We ran r2SCAN+rVV10 on BiAs2ScSe2Te4 in Pm, no. 6 and found that its density is 6.160 g/cm³, its mean distance to the nearest neighbour is 2.772 Å, its lattice constant a is 7.214 Å, its lattice constant b is 4.049 Å, its lattice constant c is 19.94 Å and its β of the conventional cell is 97.19 °. We ran DFT-r2SCAN on ordered Co2Ge0.5Si0.5 in P4/mmm, no. 123 (using the Pt4GeSi cell parameters) (remark: doubtful) and found that its net moment is 0.9 μB/atom. We ran DFT-PBEsol on B6NP4As in P3m1, no. 156 and found that its shear modulus (Hill average) is 98.24 GPa, its Young's modulus (Hill average) is 248.4 GPa, its elastic constant C11 is 306.9 GPa, its elastic constant C12 is 160.1 GPa and its elastic constant C13 is 38.85 GPa. When AgAuN2O6 in P2 (at 4 GPa) is calculated with DFT-HSE06, the calculated band gap is 2.3 eV.